Computed values

1. decomposition of SiH3N(CH3)2* to N(CH3)2* + SiH3* on C54-structured TiSi2(111) with Si termination and a precoverage of 8.8 CH3/nm², 1.36 nm² cell: harmonic transition-state theory on rev-vdW-DF2 (remark: this method missed its lab check on clean surfaces' barriers; the barrier may be far too high, as the path may not begin at the reactant's lowest pose; the surface itself rearranges; the layer rearranges into a higher form than its reference, and a lower one may exist; may include a further rebuilding of the surface; the barrier may be far too high, as the top wasn't joined to the reactant; no saddle, as the path falls straight to the products; may be too fast, as any rise to the separated fragments isn't counted) common logarithm of the reaction probability per surface collision from the gas phase at 300 °C, layer blocking not included -23.1
2. F-bearing a-Al2O3 + 5.4 HF(ads)/nm² in a rearranged geometry, 1.11 nm² cell: r2SCAN+rVV10 (remark: a rebuilt layer, which a real surface needn't reach; one patch of a glass that a learned potential made) vacuum level offset between the modified and unmodified surfaces (modified minus unmodified), referenced to the bulk-like region of the slab -1.07 eV